Simulation summary

monoclinic GaIn₆As₃Sb₄ (space group Cm), at a pressure of 1 GPa | HSE | calculated band gap: 0.20 eV
cubic Sn₂Rh (space group Fm3̄m), biaxially strained by +1% in the (001) plane | HSE | calculated band gap: 0.00 eV; vs lab value: unstrained Sn2Rh (C16, I4/mcm): band gap = 0 eV (a metal, no gap)
Hg8Se5Te3 (space group P3m1), on the lattice of Cd8Se5Te3 | AK13 | calculated band gap: 0.00 eV
rhombohedral CdB₂PbO₆ (space group R3̄), biaxially strained by +2.4% in the (101̄0) plane | GGA-PBEsol | calculated band gap: 1.01 eV